Computed values

We ran LDA on L10 PdAu and found that its energy of mixing from Pd and Au in the Fm-3m structure is -59.61 meV/atom.